{"compound": "bixbyite In2O3", "space_group": "Ia-3", "system": "N on O's site next to Zn on In's site, charge +1, spin 1/2, on the In site with 6 O at a mean 2.19 Å, about C1 symmetry, nucleus: In with 5 O at 2.16 to 2.20 Å and 1 N at 2.27 Å, 2.27 Å from the atom with the most spin", "method": "r2SCAN on HSE06 geometries", "remark": "the isotropic part lacks core polarization", "¹¹⁵In isotropic hyperfine constant [MHz]": -129, "axial component of the ¹¹⁵In hyperfine tensor, (A∥ − a_iso)/2 [MHz]": 3.42}